We ran DFT-PBE on a Sb-on-Si substitution in zinc-blende SiC (1/16 substitution) and found that its a-axis length is 4.418 Å, its doped-site bond distance d$_{avg}$, averaged over the 4 nearest neighbours is 2.094 Å and its per-atom volume change ΔV/V$_0$ is 2.671 %.
We ran DFT-PBEsol on a (100)-oriented film of TiO$_2$ (about 14 Å thick, with sulfur in place of the outermost oxygen) (remark: doubtful) and found that its average DOS within approximately ±0.2 eV of the Fermi level is 0.199 states/eV per atom.
We ran DFT (LDA) on a sheet of HgSnSe3 in P3m1 (3 layers) (remark: doubtful) and found that its work function φ is 6.11 eV.
We ran PET-OMat-S+D3(BJ) (machine-learned potential) on the (110) surface of cubic BAs in F-43m (6.8 Å film) and found that its specific surface energy is 1.89 J/m2.